Simulation summary

An O atom (bonded to 3 Ga; to 2 Ga without the defect; 3.64 Å from the defect) at interstitial H (charge -1; as a hydroxyl; nearest metals Ga at 2.5 Å, Ga at 2.6 Å, Zn at 2.6 Å, Ga at 2.8 Å and Zn at 2.9 Å) in amorphous InGaZnO₄ quenched at 270 K/ps was studied in r²SCAN (remark: not checked against measurements; a learned potential made the glass; it may ionize in a larger cell; metals trap two of the electrons, and in HSE06 such forms are almost never as stable as charge +1; without the cell's charged background, about 0.2 eV higher per unit of positive charge; with the core hole its sign may differ), where its initial-state O 1s binding-energy shift (relative to its element's mean in the defect-free film) equals 0.24 eV and its initial-state O 1s binding-energy shift (relative to the same atom without the defect) equals 0.32 eV. Within r²SCAN, an O atom (bonded to 3 In and 1 Zn; 3.57 Å from the defect) at an O vacancy (charge +2; the missing O was bonded to 3 In and 2 Zn; nearest metals In at 2.0 Å, In at 2.4 Å, Zn at 2.5 Å, Zn at 2.7 Å and In at 2.7 Å) in indium zinc oxide (amorphous, 1 In per 1 Zn) (remark: not checked against measurements; a learned potential made the glass; without the cell's charged background, about 0.2 eV higher per unit of positive charge; with the core hole its sign may differ) is found to have an initial-state O 1s binding-energy shift (relative to its element's mean in the defect-free film) of 0.39 eV and an initial-state O 1s binding-energy shift (relative to the same atom without the defect) of 0.16 eV. Within r²SCAN, an O atom (bonded to 4 In; 3.22 Å from the defect) at an O vacancy holding two H (charge +2; as one H on metal and a hydroxyl; the missing O was bonded to 3 In; nearest metals In at 1.8 Å, In at 2.5 Å, In at 2.7 Å, Zn at 3.3 Å and In at 3.5 Å) in amorphous In-Ga-Zn-O (In:Ga:Zn = 3:1:1) (remark: not checked against measurements; a learned potential made the glass; without the cell's charged background, about 0.2 eV higher per unit of positive charge; with the core hole its sign may differ) is found to have an initial-state O 1s binding-energy shift (relative to its element's mean in the defect-free film) of 0.29 eV and an initial-state O 1s binding-energy shift (relative to the same atom without the defect) of 0.04 eV. An O atom (bonded to 1 In and 3 Zn; 2.58 Å from the defect) at an O vacancy holding one H (charge -1; as H on metal; the missing O was bonded to 2 In and 2 Zn; nearest metals Zn at 1.6 Å, In at 1.9 Å, Zn at 2.3 Å, In at 2.8 Å and Zn at 3.5 Å) in amorphous In-Ga-Zn-O (In:Ga:Zn = 1:1:2) was studied in r²SCAN (remark: not checked against measurements; a learned potential made the glass; metals trap two of the electrons, and in HSE06 such forms are almost never as stable as charge +1; without the cell's charged background, about 0.2 eV higher per unit of positive charge; with the core hole its sign may differ), where its initial-state O 1s binding-energy shift (relative to its element's mean in the defect-free film) equals 0.52 eV and its initial-state O 1s binding-energy shift (relative to the same atom without the defect) equals 0.08 eV. Within r²SCAN, an O atom (bonded to 2 In and 1 Ga; 3.72 Å from the defect) at interstitial H (charge +1; as a hydroxyl; nearest metals Ga at 2.5 Å, In at 2.6 Å, In at 2.6 Å, In at 2.9 Å and In at 2.9 Å) in indium gallium oxide (amorphous, 1 In per 2 Ga) (remark: not checked against measurements; a learned potential made the glass; includes a lasting rearrangement of the glass; without the cell's charged background, about 0.2 eV higher per unit of positive charge; with the core hole its sign may differ) is found to have an initial-state O 1s binding-energy shift (relative to its element's mean in the defect-free film) of -0.07 eV and an initial-state O 1s binding-energy shift (relative to the same atom without the defect) of -0.08 eV. Within r²SCAN, an O atom (bonded to 3 In and 1 Zn; 3.33 Å from the defect) at an O vacancy holding one H (charge +1; as H on metal; the missing O was bonded to 2 In and 2 Zn; nearest metals Zn at 1.7 Å, In at 2.5 Å, In at 2.7 Å, Zn at 2.8 Å and Ga at 3.1 Å) in amorphous In-Ga-Zn oxide (In:Ga:Zn = 5:1:3) (remark: not checked against measurements; a learned potential made the glass; includes a lasting rearrangement of the glass; without the cell's charged background, about 0.2 eV higher per unit of positive charge; with the core hole its sign may differ) is found to have an initial-state O 1s binding-energy shift (relative to its element's mean in the defect-free film) of 0.36 eV and an initial-state O 1s binding-energy shift (relative to the same atom without the defect) of -0.06 eV. An O atom (bonded to 2 In and 1 Ga; 3.68 Å from the defect) at interstitial H (charge -1; as H on metal; nearest metals In at 1.8 Å, Ga at 2.6 Å, Zn at 2.7 Å, Zn at 2.7 Å and In at 2.7 Å) in amorphous In-Ga-Zn-O (In:Ga:Zn = 2:1:1) was studied in r²SCAN (remark: not checked against measurements; a learned potential made the glass; usually not the lowest form at this charge; includes a lasting rearrangement of the glass; without the cell's charged background, about 0.2 eV higher per unit of positive charge; with the core hole its sign may differ), where its initial-state O 1s binding-energy shift (relative to its element's mean in the defect-free film) equals -0.07 eV and its initial-state O 1s binding-energy shift (relative to the same atom without the defect) equals 0.02 eV. Within r²SCAN, an O atom (bonded to 2 Ga and 1 Zn; 3.20 Å from the defect) at an O vacancy (charge +2; the missing O was bonded to 2 Ga and 1 Zn; nearest metals Ga at 1.9 Å, Ga at 2.0 Å, Zn at 2.2 Å, Zn at 3.1 Å and Ga at 3.2 Å) in gallium zinc oxide (amorphous, 1 Ga per 1 Zn) (remark: not checked against measurements; a learned potential made the glass; without the cell's charged background, about 0.2 eV higher per unit of positive charge; with the core hole its sign may differ) is found to have an initial-state O 1s binding-energy shift (relative to its element's mean in the defect-free film) of -0.30 eV and an initial-state O 1s binding-energy shift (relative to the same atom without the defect) of 0.08 eV. Within r²SCAN, an O atom (bonded to 4 Zn; 3.08 Å from the defect) at an O vacancy holding one H (charge +1; as H on metal; the missing O was bonded to 4 Zn; nearest metals Zn at 1.8 Å, Zn at 2.0 Å, Zn at 2.5 Å, Zn at 3.0 Å and Ga at 3.0 Å) in amorphous Ga-Zn oxide (Ga:Zn = 1:2) (remark: not checked against measurements; a learned potential made the glass; without the cell's charged background, about 0.2 eV higher per unit of positive charge; with the core hole its sign may differ) is found to have an initial-state O 1s binding-energy shift (relative to its element's mean in the defect-free film) of 0.06 eV and an initial-state O 1s binding-energy shift (relative to the same atom without the defect) of -0.10 eV. An O atom (bonded to 1 In, 1 Ga and 1 Zn; 3.79 Å from the defect) at interstitial H (charge -1; as H on metal; nearest metals Ga at 1.6 Å, Zn at 2.1 Å, Ga at 2.7 Å, Ga at 3.1 Å and Ga at 3.2 Å) in amorphous In-Ga-Zn-O (In:Ga:Zn = 1:2:1) was studied in r²SCAN (remark: not checked against measurements; a learned potential made the glass; usually not the lowest form at this charge; includes a lasting rearrangement of the glass; without the cell's charged background, about 0.2 eV higher per unit of positive charge; with the core hole its sign may differ), where its initial-state O 1s binding-energy shift (relative to its element's mean in the defect-free film) equals -0.85 eV and its initial-state O 1s binding-energy shift (relative to the same atom without the defect) equals -0.14 eV. Within r²SCAN, an O atom (bonded to 1 In and 2 Ga; 3.39 Å from the defect) at interstitial H (charge -1; as a hydroxyl; nearest metals Zn at 2.5 Å, Ga at 2.5 Å, In at 2.8 Å, Zn at 2.8 Å and In at 3.0 Å) in amorphous In-Ga-Zn-O (In:Ga:Zn = 2:2:1) (remark: not checked against measurements; a learned potential made the glass; metals trap two of the electrons, and in HSE06 such forms are almost never as stable as charge +1; without the cell's charged background, about 0.2 eV higher per unit of positive charge; with the core hole its sign may differ) is found to have an initial-state O 1s binding-energy shift (relative to its element's mean in the defect-free film) of 0.17 eV and an initial-state O 1s binding-energy shift (relative to the same atom without the defect) of -0.05 eV. Within r²SCAN, an O atom (bonded to 3 Ga; 3.81 Å from the defect) at an O vacancy (charge +2; the missing O was bonded to 3 Ga; nearest metals Ga at 2.1 Å, Ga at 2.4 Å, Ga at 3.0 Å, Ga at 3.2 Å and Ga at 3.5 Å) in amorphous Ga2O3 (remark: not checked against measurements; a learned potential made the glass; the structure isn't a minimum in HSE06; includes a lasting rearrangement of the glass; without the cell's charged background, about 0.2 eV higher per unit of positive charge; with the core hole its sign may differ) is found to have an initial-state O 1s binding-energy shift (relative to its element's mean in the defect-free film) of 0.58 eV and an initial-state O 1s binding-energy shift (relative to the same atom without the defect) of 0.02 eV. An O atom (bonded to 1 In and 2 Ga; 2.76 Å from the defect) at interstitial H (charge -1; as a hydroxyl; nearest metals Ga at 2.5 Å, Ga at 2.5 Å, In at 2.5 Å, In at 2.6 Å and In at 2.7 Å) in amorphous In-Ga oxide (In:Ga = 3:1) was studied in r²SCAN (remark: not checked against measurements; a learned potential made the glass; metals trap two of the electrons, and in HSE06 such forms are almost never as stable as charge +1; without the cell's charged background, about 0.2 eV higher per unit of positive charge; with the core hole its sign may differ), where its initial-state O 1s binding-energy shift (relative to its element's mean in the defect-free film) equals 0.24 eV and its initial-state O 1s binding-energy shift (relative to the same atom without the defect) equals 0.13 eV. Within r²SCAN, an O atom (of a hydroxyl; neighbours In at 2.16 Å (which has 6 O), In at 2.17 Å (6 O), Zn at 2.25 Å (5 O); H at 0.981 Å; 0.98 Å from the defect) at interstitial H (charge -1; as a hydroxyl; nearest metals Zn at 2.2 Å, In at 2.5 Å, In at 2.7 Å, Ga at 3.3 Å and Ga at 3.3 Å) in amorphous In-Ga-Zn-O (In:Ga:Zn = 3:1:2) (remark: not checked against measurements; a learned potential made the glass; the structure isn't a minimum in HSE06; it may ionize in a larger cell; metals trap two of the electrons, and in HSE06 such forms are almost never as stable as charge +1; includes a lasting rearrangement of the glass; without the cell's charged background, about 0.2 eV higher per unit of positive charge; with the core hole its sign may differ) is found to have an initial-state O 1s binding-energy shift (relative to its element's mean in the defect-free film) of 0.98 eV and an initial-state O 1s binding-energy shift (relative to the same atom without the defect) of 1.65 eV. Within r²SCAN, an O atom (bonded to 3 In; 2.70 Å from the defect) (the lower in shift of 2 such) at an O vacancy (charge 0; the missing O was bonded to 3 In; nearest metals In at 1.8 Å, In at 2.3 Å, In at 2.3 Å, In at 3.1 Å and In at 3.6 Å) in amorphous In-Ga-Zn oxide (In:Ga:Zn = 10:1:1) (remark: not checked against measurements; a learned potential made the glass; it may ionize in a larger cell; with the core hole its sign may differ) is found to have an initial-state O 1s binding-energy shift (relative to its element's mean in the defect-free film) of 0.36 eV and an initial-state O 1s binding-energy shift (relative to the same atom without the defect) of 0.26 eV. An O atom (bonded to 2 Ga and 1 Zn; 3.49 Å from the defect) at an O vacancy holding one H (charge -1; as H on metal; the missing O was bonded to 2 Ga and 1 Zn; nearest metals Ga at 1.4 Å, Zn at 1.5 Å, Ga at 2.1 Å, Zn at 3.1 Å and Ga at 3.3 Å) in gallium zinc oxide (amorphous, 2 Ga per 1 Zn) was studied in r²SCAN (remark: not checked against measurements; a learned potential made the glass; metals trap two of the electrons, and in HSE06 such forms are almost never as stable as charge +1; without the cell's charged background, about 0.2 eV higher per unit of positive charge; with the core hole its sign may differ), where its initial-state O 1s binding-energy shift (relative to its element's mean in the defect-free film) equals 0.24 eV and its initial-state O 1s binding-energy shift (relative to the same atom without the defect) equals 0.00 eV. An O atom (bonded to 4 Zn; to 1 In and 3 Zn without the defect; 3.55 Å from the defect) at an O vacancy holding one H (charge +1; as H on metal; the missing O was bonded to 4 Zn; nearest metals Zn at 2.0 Å, Zn at 2.0 Å, Zn at 2.0 Å, Zn at 3.0 Å and Zn at 3.4 Å) in amorphous In-Ga-Zn oxide (In:Ga:Zn = 1:1:4) was studied in r²SCAN (remark: not checked against measurements; a learned potential made the glass; without the cell's charged background, about 0.2 eV higher per unit of positive charge; with the core hole its sign may differ), where its initial-state O 1s binding-energy shift (relative to its element's mean in the defect-free film) equals -0.20 eV and its initial-state O 1s binding-energy shift (relative to the same atom without the defect) equals -0.16 eV.